| compound | symmetry | case | theory | remark | electronic DOS in a window of about ±0.4 eV centered on the Fermi energy [states/eV per atom] |
|---|---|---|---|---|---|
| Zr4NiSi4 | C2/m | neutral Si vacancy (9-fold site), 27-atom cell | PBEsol | doubtful: the average over energy may be far from the value at the Fermi level itself, and can even change the other way | 0.581 |